HSE06 on r2SCAN geometries run on a-InGaZnO4 cooled at a rate of 3 × 10¹² K/s, Zn atom (bonded to 4 O; 3.17 Å from the defect) at an O vacancy holding two H (charge +2; as one H on metal and a hydroxyl; the missing O was bonded to 1 In, 1 Ga and 2 Zn; nearest metals Ga at 1.9 Å, Zn at 2.1 Å, Zn at 2.5 Å, In at 2.6 Å and Ga at 3.5 Å) (remark: such values missed their lab check; a learned potential made the glass; includes a lasting rearrangement of the glass) finished: quadrupole coupling C_Q of ⁶⁷Zn = -33.9 MHz